Calculated properties

## hydroxylated α-Al2O3(0001) termination with 15.3 μ-OH/nm², surface O atom (bonded to H and 2 Al, and to Ni of the adsorbate; donating 2 H bonds to O; 0.1 Å above the adsorbate-free surface's top heavy atom) beside the adsorbed product of the step Ni(CO)4 → Ni(CO)3* + CO, coverage 0.73 per nm²
PBEsol ΔSCF on r²SCAN+rVV10 geometries results
remark: its lab check passed, but had no case like this; the product may have lower forms
O 1s core ionization energy (relative to the vacuum level of the surface with no adsorbate, calibrated using one experimental peak): 535.85 eV
O 1s CLS relative to the substrate component: 1.51 eV

## α-cristobalite SiO2(101) with 4.9 single silanols per nm², O atom (in C6H13O3V; bonded to C and V; accepting an H bond from O) of the adsorbed product of the step O-VO(OiPr)2* + H → O-VO(OiPr)(OCMe2)* + H2 (earlier: VO(OiPr)3 binds at O-H and loses OiPr as iPrOH), coverage 0.61 per nm²
PBEsol ΔSCF on r²SCAN+rVV10 geometries results
remark: its lab check passed, but had no case like this; the product may have lower forms
O 1s core ionization energy (relative to the vacuum level of the surface with no adsorbate, calibrated using one experimental peak): 536.42 eV
O 1s CLS relative to the substrate component: -1.52 eV

## monoclinic HfO2(001) hydroxylated to 7.6 bridged OH groups/nm², O atom (bonded to C; accepting an H bond from O) of intact adsorbed CO2, coverage 0.95 per nm²
r²SCAN ΔSCF on r²SCAN+rVV10 geometries results
remark: its lab check passed, but had no case like this; a bond of the surface opens
O 1s core ionization energy (relative to the vacuum level of the surface with no adsorbate, calibrated using one experimental peak): 536.29 eV
O 1s CLS relative to the substrate component: 0.99 eV
initial-state contribution to the substrate-referenced oxygen 1s binding-energy shift: -0.43 eV
final-state (screening) contribution to the O 1s binding energy shift from the substrate line: 1.42 eV

## pristine (0001) facet of β-phase Si3N4, O atom (bonded to C and Al, and to Si of the surface) of intact adsorbed AlMe2(OiPr), coverage 0.67 per nm²
r²SCAN ΔSCF on r²SCAN+rVV10 geometries results
remark: its lab check passed, but had no case like this; the surface is metastable, as it has a lower form; at best metastable, as a reacted form is lower
O 1s core ionization energy (relative to the vacuum level of the surface with no adsorbate, calibrated using one experimental peak): 539.14 eV

## monoclinic ZrO2(-111) hydroxylated to 4.5 bridged OH groups/nm², surface O atom (bonded to 3 Zr, and to Ta of the adsorbate; 0.8 Å below the adsorbate-free surface's top heavy atom) beside the adsorbed product of the step O-H* + TaCl5 → O-TaCl4* + HCl, coverage 0.75 per nm²
HSE06 ΔSCF on r²SCAN+rVV10 geometries results
remark: its lab check passed, but had no case like this; the product may have lower forms
O 1s core ionization energy (relative to the vacuum level of the surface with no adsorbate, calibrated using one experimental peak): 535.05 eV
O 1s CLS relative to the substrate component: 0.42 eV